Simulation summary

Formula	Space group	System	Method	Result
delta′-NbN	P63/mmc	-2% biaxial strain in the (11-20) plane	DFT-PBE	density of states at the Fermi level 0.199 states/eV per atom; ⟨vF⟩ 4.963 10⁵ m/s; total energy per atom referenced to zero strain 18.24 meV/atom; average in-plane stress (tensile positive) -13.80 GPa
Cr2AsBr	P3m1	at 4 GPa	DFT (LDA)	density of states at the Fermi level 0.712 states/eV per atom; ⟨vF⟩ 2.407 10⁵ m/s; degree of spin polarisation around EF 26.99 %; maximum local spin moment 1.961 Bohr magnetons